* Ca₂CdO₂I₂ [C2/m]: HLE17 calculated bandgap 3.59 eV
* ordered GeS₁.₅Te₀.₅ [P3m1], on the lattice of Sn2S3Te: DFT-LDA density of states N(E) averaged over approximately E_F ± 0.2 eV 0.337 states/eV per atom
* Cs2LiRhF6 [Fm-3m]: MS2 (remark: doubtful) hole effective mass (harmonic mean over directions) 9.221 m_0
* Mn₂FeCoC₄ [I-4], -3.6% uniaxial strain along [001]: SOGGA magnetic moment 0.13 μ_B/atom